Simulation summary

InAlN2 [P3m1] (-2% biaxial strain in the (0001) plane) was studied in DFT (PBE), where its strain energy per atom equals 10.61 meV atom⁻¹ and its avg. in-plane stress (+ = tension) equals -6.532 GPa. Within PBE+D3(BJ), Sn4S7Se [Cm] (+3% biaxial strain in the (100) plane) is found to have a harmonic mean of the directional hole effective masses of 0.366 m_e, a strain energy per atom of 16.49 meV atom⁻¹ and an avg. in-plane stress (+ = tension) of 3.704 GPa. Within DFT (PBE), Ta2Nb3N5 [P-6m2] (-0.75% biaxial strain in the (0001) plane) is found to have a strain energy per atom of 2.911 meV atom⁻¹ and an avg. in-plane stress (+ = tension) of -5.780 GPa. Within DFT (PBEsol), Ga₅AlP₄As₂ [P3m1] is found to have a harmonic mean of the directional hole effective masses of 0.189 m_e.